compound, case, theory, remark, "solute binding energy relative to a substitutional site in bulk Cu, negative if bound [eV]"
Al at the Σ13 (510)[001] symmetric tilt grain boundary in fcc Cu, "replacing copper 1.9 Å from the grain-boundary plane, one solute atom for every 0.98 nm²", DFT-r2SCAN, this method missed its lab check, -0.03